First-principles data

Compound  Space group  System  Method  Remark  ¹⁷⁷Hf HFC principal value A_ii (lowest in magnitude) [MHz]  Intermediate-magnitude principal value of the ¹⁷⁷Hf hyperfine tensor [MHz]  Principal component of A(¹⁷⁷Hf) with the largest absolute value [MHz]
monoclinic HfO2  P21/c  Ta substitutional on Hf (Ta_{Hf}), charge -1, spin 1, about C1 symmetry, nucleus: Hf with 7 O at 2.04 to 2.26 Å, 3.39 Å from the atom with the most spin  HSE06 hybrid DFT  hardly checked against measurements for such a metal; the isotropic part lacks core polarization  5.85  6.13  6.35